Calculated properties

low-density amorphous InGaZnO4 (4.75 g/cm³), Ga atom (bonded to 3 O and 1 H; to 4 O without the defect; 1.75 Å from the defect) at an O vacancy holding one H (charge +1; as H on metal; the missing O was bonded to 2 Ga and 1 Zn; nearest metals Ga at 1.7 Å, Ga at 1.9 Å, Zn at 2.3 Å, Ga at 3.6 Å and In at 3.8 Å) by LAK on r²SCAN geometries (remark: such values missed their lab check; a learned potential made the glass) → quadrupole coupling C_Q of ⁷¹Ga 26.0 MHz
hydroxylated α-Al2O3(0001), with 15.3 bridging OH per nm², band of the bend of OH bonded to two Al (one mode per cell) at the reacting site after the step O-MoF5* + H2O → O-MoF4(OH)* + HF (earlier: MoF6 binds at O-H and loses F as HF), 1.4 nm² cell by rev-vdW-DF2 (remark: such values missed their lab check in r2SCAN+rVV10; the product may have lower forms; less sure, as it couples to atoms that were held) → harmonic wavenumber 928 cm-1
otherwise H-covered Si(001)-2×1, with one C atom just under the site, reaction Ge2H6(g) → GeH3* + GeH3* (dissociative adsorption) at the two atoms of one dimer (bare Si and bare Si), 2.36 nm² cell by r²SCAN+rVV10 → Ge-Si distance at the transition state (a bond that the reaction forms, shorter of two) 2.68 Å, Ge-Si distance at the transition state (a bond that the reaction forms, longer of two) 3.17 Å, Ge-Ge distance at the transition state (a bond that the reaction breaks) 2.66 Å, lower bound on the transition state's imaginary frequency 121 cm-1
gaseous LuMe, name: methyllutetium by ωB97X-D3(BJ) → zero-point energy 0.881 eV, lowest harmonic wavenumber 295 cm-1, highest harmonic wavenumber 3070 cm-1
amorphous In-Ga-Zn oxide (In:Ga:Zn = 10:1:1), O atom (bonded to 3 In; 3.04 Å from the defect) at interstitial H (charge +1; as a hydroxyl; nearest metals In at 2.6 Å, In at 2.7 Å, In at 2.8 Å, Ga at 3.0 Å and In at 3.2 Å) by HSE06 on r²SCAN geometries (remark: such values missed their lab check; a learned potential made the glass) → quadrupole coupling C_Q of ¹⁷O 5.67 MHz
CaCu5-type YCu5 [P6/mmm, #191], no grain boundaries, completely diffuse surface scattering, orientation average by r²SCAN + a Boltzmann size-effect model (remark: not checked against measurements; its bulk resistivity comes from a calculation that missed its lab check) → square-wire resistivity at 295 K (5 nm wide) 32.3 μΩ cm, square-wire resistivity at 295 K (10 nm wide) 20.8 μΩ cm, square-wire resistivity at 295 K (20 nm wide) 15.0 μΩ cm, square-wire resistivity at 295 K (50 nm wide) 11.7 μΩ cm
the aqueous conversion of [As(C3H2O4)(OH)4]⁻ (trigonal bipyramidal, singlet, ligand bound by 1 carboxyl O) to [AsO2(C3H3O4)(OH)]⁻ (tetrahedral, singlet, ligand bound by 1 carboxyl O, protonated at carboxyl O), balanced by liquid water; ligand, in any protonation state: malonate by r²SCAN-D4/SMD//B3LYP-D4 with no outer waters (remark: not checked against measurements) → standard Gibbs energy change at 25 °C 11.0 kJ/mol
substitutional O at the Ti site 3.1 Å below the Si/Ti-terminated TiSi(210) surface, axes b < c < a, O relaxes off the site by r²SCAN+rVV10 on rescaled rev-vdW-DF2 geometries (remark: the same calculation in rev-vdW-DF2 missed its lab check on pure metals) → substitution energy (O taken from gaseous H2O minus H2, Ti returned to solid Ti) 2.61 eV, segregation energy (from the like site 5.1 Å deep, negative if this site is favored) -0.93 eV
an isolated pair of neutral Si and Ar atoms, lowest electronic state found, classical scattering by the repulsive part of the potential, by centre-of-mass energy by scalar-relativistic Hartree-Fock (remark: not checked against measurements) → momentum-transfer cross section (at 100 eV) 3.41 Å², momentum-transfer cross section (at 300 eV) 1.79 Å², momentum-transfer cross section (at 1000 eV) 0.770 Å², momentum-transfer cross section (at 3000 eV) 0.324 Å²
D513 Ni2Al3(11-20) with 8.1 O atoms per nm², deposited at random and annealed, mean over 2 configurations, 135 Å² surface unit cell by r²SCAN + Boltzmann transport (remark: this method missed its lab check on pure metals) → diffuseness 1 - p of electron scattering (share of drift momentum lost, 0 if specular) 0.816, added resistivity times thickness per surface of a thick film (averaged over current directions) 24.83 μΩ cm nm, added resistivity times thickness per surface of a thick film (current along [0001]) 29.73 μΩ cm nm, added resistivity times thickness per surface of a thick film (current along [1-100]) 19.92 μΩ cm nm
gas-phase dissociative ionization e⁻ + CuF(vtms) → CuF⁺ + SiMe3(vinyl) + 2 e⁻, vtms: vinyltrimethylsilane by B2GP-PLYP-D3(BJ)//ωB97X-D3(BJ) (remark: not checked against measurements) → thermochemical threshold energy at 0 K 13.10 eV
(N2)_i in amorphous In–Ga–Zn–O (In:Ga:Zn = 4:2:3), relative to N2 gas with EF at the conduction band minimum, for a void-adjacent site whose q = 0 configuration is molecular N2 with neither N metal-bound by r2SCAN meta-GGA (remark: a learned potential made the glass; not checked against measurements; without dispersion; one site in one model) → formation energy (charge 0) 1.92 eV
AlN(0001), with NH2 on three in four of the top Al atoms and NH3 on the rest, reaction N-H* + Ru(EtCp)2 → N-Ru(EtCp)* + EtCpH (Ru(EtCp)2 = bis(ethylcyclopentadienyl)ruthenium), 1.00 nm² cell, gas at 10 Pa by transition-state theory on r²SCAN+rVV10 (remark: this method missed its lab check on sticking probabilities; a lower path may exist; crowded by its periodic images; the polar slab has an unscreened field) → log10 of the net rate per site in s⁻¹, ignoring competing reactions (150 °C) -32.4, log10 of the net rate per site in s⁻¹, ignoring competing reactions (250 °C) -26.3, log10 of the net rate per site in s⁻¹, ignoring competing reactions (350 °C) -22.2, log10 of the net rate per site in s⁻¹, ignoring competing reactions (450 °C) -19.1
SiHBr2(a) → SiBr2(a) + H(a) on the Si-terminated (112) face of the tetragonal polymorph of MoSi2 by r²SCAN+rVV10//rev-vdW-DF2 (remark: not checked against measurements) → reaction energy (each species adsorbed separately) -0.34 eV
a free-standing (110) film of 8 cation layers cut from monoclinic (P21/c) Hf0.5Zr0.5O2, Hf and Zr in alternate planes, with 5 H2O taken up on each face per 38 Å² cell by one-shot HSE06 on r²SCAN+rVV10 orbitals and geometries (remark: this method missed its lab check; some molecules are loosely bound and turn easily; sensitive to the arrangement of H; the k-mesh can miss a band edge) → ionisation energy (from the bulk band edge, face with the higher vacuum level) 7.57 eV, ionisation energy (from the bulk band edge, face with the lower vacuum level) 7.33 eV
gas-phase dissociation SnCl4(NCMe) → SnCl4 + MeCN, NCMe: acetonitrile by B2GP-PLYP-D3(BJ)//ωB97X-D3(BJ) (remark: not checked against measurements) → bond dissociation energy at 0 K 0.32 eV